Simulation summary

[r2SCAN+rVV10] Na4TcO5 (I4), Mn atom occupying a Na lattice site (Mn_Na), 1 in 12 (remark: doubtful: the cells may be in different spin or electronic states, so their differences needn't come from the stated change): electronic DOS in a window of about ±0.4 eV centered on the Fermi energy = 0.172 states/eV per atom
[HSE06] BaCa2Mg9 (C2/m), Sn atom occupying a Mg lattice site (Sn_Mg) (site 2 of 3), 1 in 27: electronic DOS in a window of about ±0.4 eV centered on the Fermi energy = 0.500 states/eV per atom
[r2SCAN+rVV10] ZrNi2Si2 (I4/mmm), Ge substituting for Ni, 1 in 10: electronic DOS in a window of about ±0.4 eV centered on the Fermi energy = 0.426 states/eV per atom
[HSE06] TaMoN (P4/nmm), Li atom occupying a Mo lattice site (Li_Mo), 6.25% Li: electronic DOS in a window of about ±0.4 eV centered on the Fermi energy = 0.228 states/eV per atom
[HSEsol] Rb2WClBr5 (I4mm) (remark: doubtful: a missing or small moment may come from starting with too little spin, or none): electronic DOS in a window of about ±0.4 eV centered on the Fermi energy = 0.360 states/eV per atom
[r²SCAN] Ba3YSb2O9 (P-3m1), neutral O vacancy defect (v_O) (next to 2 Sb), 30-atom cell: electronic DOS in a window of about ±0.4 eV centered on the Fermi energy = 0.067 states/eV per atom
[HISS] Mg5TiIr6 (Immm): electronic DOS in a window of about ±0.4 eV centered on the Fermi energy = 0.299 states/eV per atom
[HSE06] Ba3CaRu2O8Cl (P1), far pair: electronic DOS in a window of about ±0.4 eV centered on the Fermi energy = 0.269 states/eV per atom
[r2SCAN+rVV10] Co4Ga3Sn (R-3m), Sb atom occupying a Sn lattice site (Sb_Sn), 1 in 4: electronic DOS in a window of about ±0.4 eV centered on the Fermi energy = 0.383 states/eV per atom, spin polarization P close to the Fermi level = 14.87 %, maximum atom-resolved spin moment = 0.809 μ_B
[BLYP] Y3Ru2Al9 (Immm), neutral Ru vacancy defect (v_Ru), 28-atom cell: electronic DOS in a window of about ±0.4 eV centered on the Fermi energy = 0.431 states/eV per atom
[r²SCAN] In5Sn3 (P4/mmm), neutral In vacancy defect (v_In) (site 3 of 3), 32-atom cell (remark: doubtful): electronic DOS in a window of about ±0.4 eV centered on the Fermi energy = 0.453 states/eV per atom
[r²SCAN] Ni5GeAs (P4/mmm), neutral Ni vacancy defect (v_Ni) (10-fold site), 28-atom cell: electronic DOS in a window of about ±0.4 eV centered on the Fermi energy = 0.525 states/eV per atom
[r²SCAN] Ba2Cu4SnGe3 (C222), Sb atom occupying a Ge lattice site (Sb_Ge) (4-fold site), 1 in 9: electronic DOS in a window of about ±0.4 eV centered on the Fermi energy = 0.483 states/eV per atom
[PBEsol] Au2Cu (P-62m): electronic DOS in a window of about ±0.4 eV centered on the Fermi energy = 0.323 states/eV per atom
[PBEsol] Ti3Rh6Fe2Co (C2/m): electronic DOS in a window of about ±0.4 eV centered on the Fermi energy = 1.064 states/eV per atom, spin polarization P close to the Fermi level = -16.21 %, Hill shear modulus = 111.0 GPa, Young's modulus (Voigt–Reuss–Hill average) = 286.1 GPa, maximum phonon frequency at Γ (simulation cell) = 269.8 cm-1, maximum atom-resolved spin moment = 2.240 μ_B
[HSE06] RuBiAs (P21/c): electronic DOS in a window of about ±0.4 eV centered on the Fermi energy = 0.485 states/eV per atom
[HSE06] Pd5Cu5B2 (F-43m), O substituting for B, 1 in 4: electronic DOS in a window of about ±0.4 eV centered on the Fermi energy = 0.233 states/eV per atom
[r2SCAN+SOC] Ta3MoAs4P4 (Cm), W atom occupying a Ta lattice site (W_Ta) (next to 5 As, 3 P and 3 Ta), 1 in 9: electronic DOS in a window of about ±0.4 eV centered on the Fermi energy = 0.335 states/eV per atom
[PBEsol] FePt2Cu (Pmmm), Ru atom occupying a Fe lattice site (Ru_Fe), 1 in 8: electronic DOS in a window of about ±0.4 eV centered on the Fermi energy = 0.837 states/eV per atom, spin polarization P close to the Fermi level = -2.22 %, total spin moment per cell = 2.422 μ_B, maximum atom-resolved spin moment = 3.181 μ_B
[HSE06] CuAl2-type Ta2Ni (I4/mcm): electronic DOS in a window of about ±0.4 eV centered on the Fermi energy = 0.675 states/eV per atom
[r²SCAN] Sn4AsTe2S (P2/m), neutral Sn self-interstitial (Sn_i), 32-atom cell: electronic DOS in a window of about ±0.4 eV centered on the Fermi energy = 0.246 states/eV per atom
[HISS] Y7Ga3N2 (P2/m), Hg substituting for Ga (12-fold site), 1 in 6: electronic DOS in a window of about ±0.4 eV centered on the Fermi energy = 0.267 states/eV per atom
[HSE06] NbMo3S8, neutral Mo vacancy (site 3 of 3) in a sheet, 36-atom cell: electronic DOS in a window of about ±0.4 eV centered on the Fermi energy = 0.278 states/eV per atom
[OFR2] MgHf3Pt2 (Pmc21): electronic DOS in a window of about ±0.4 eV centered on the Fermi energy = 0.631 states/eV per atom